DFT results

| Crystal | Symmetry | System | Theory | Remark | Calculated energy band gap [eV] |
|---|---|---|---|---|---|
| Hf3PtTe8 | P-3m1 | - | HSE06+D3(BJ) | - | 0.0 |
| Ni5Ir | C2/m | - | PBEsol+DMFT | - | 0.0 |
| Ni2Mo2W | I4mm | ε_[001] = -0.8%, uniaxial | r2SCAN+rVV10 | - | 0.0 |
| ScTe | P63/mmc | - | optB88-vdW | - | 0.0 |
| NbZrLaO6 | P-31c | - | HSE06 | - | 5.5 |
| Ir6CoRu | P4/mmm | 2.5 GPa | PBEsol | - | 0.0 |
| SnNbS2Se2 | P-3m1 | - | HSE06 | - | 0.0 |
| Pb4SnS2Te3 | I4mm | biaxially strained by -0.8% in the (001) plane | PBEsol | doubtful: the gap is so narrow that the bands may be crossed or inverted | 0.0 |